Task: estimate the r²SCAN+D3(BJ)-ATM result for copper aluminate spinel.
Answer: spin polarization near E_F -96.99 % and maximum local spin moment 0.672 Bohr magnetons